Calculations on a free-standing (101) film of 6 cation layers cut from anatase (I41/amd) TiO2 (2×1 cell, bare, doped with 2 Ga for Ti and 1 O vacancy per 39 Å² cell, dopants in the second cation layer) with PBEsol on r²SCAN+rVV10 geometries (remark: not checked against measurements) yield a solution energy (taking up β-Ga2O3 and giving off rutile TiO2) of 0.888 eV per Ga and a ΔE_vac(doped) − ΔE_vac(undoped) with ΔE_vac taken as dopant-side face minus far face of -0.08 eV.